Within PBEsol, Sn4SiCGe4 (P1) is found to have a formation energy referenced to the I-4 phases of Si5CGe4 and Sn5CGe4 of 1.442 meV/atom.